Au7Ag2In2 (C2/m, #12), (110) slab, 6.2 Å thick layer by r²SCAN -> average nearest-neighbor distance ⟨dNN⟩ 2.712 Å, slab thickness d between the centres of the outermost atoms 4.423 Å, minimum distance between any two atoms 2.625 Å
TiV5, (110)-oriented film, t_film ≈ 14 Å, surface ∥ parent {211}_cubic, outermost V → Cr by PBEsol -> average nearest-neighbor distance ⟨dNN⟩ 2.375 Å, vertical distance between the top and bottom atoms 12.57 Å, distance from a substituted site to the nearest host atom in the film 2.145 Å
SrAu2Ga2Sn (P-3m1, #164), (11-20) slab, 9.0 Å thick layer by r²SCAN -> average nearest-neighbor distance ⟨dNN⟩ 2.739 Å, slab thickness d between the centres of the outermost atoms 6.989 Å, minimum distance between any two atoms 2.558 Å
Cu5Ge (C2/m, #12), (100) slab, 11.4 Å thick layer by r²SCAN -> average nearest-neighbor distance ⟨dNN⟩ 2.464 Å, slab thickness d between the centres of the outermost atoms 9.887 Å, minimum distance between any two atoms 2.432 Å
Y2Sc2Ge2N (I4/mmm, #139), (100) slab, 4.3 Å thick layer by r²SCAN -> average nearest-neighbor distance ⟨dNN⟩ 2.442 Å, slab thickness d between the centres of the outermost atoms 2.262 Å, minimum distance between any two atoms 2.149 Å
Sb2Te5 (C2/m, #12), atomically thin sheet, 3-layer slab by rVV10 -> average nearest-neighbor distance ⟨dNN⟩ 2.961 Å, vertical distance between the top and bottom atoms 18.46 Å, mean interlayer distance 7.021 Å
BaSrPdAg (F-43m, #216), (110) slab, 8.1 Å thick layer by r²SCAN -> average nearest-neighbor distance ⟨dNN⟩ 3.235 Å, slab thickness d between the centres of the outermost atoms 5.888 Å, minimum distance between any two atoms 3.030 Å
Ir3Ni (Pmmm, #47), (110) slab, 6.5 Å thick layer by r²SCAN -> average nearest-neighbor distance ⟨dNN⟩ 2.591 Å, slab thickness d between the centres of the outermost atoms 4.257 Å, minimum distance between any two atoms 2.552 Å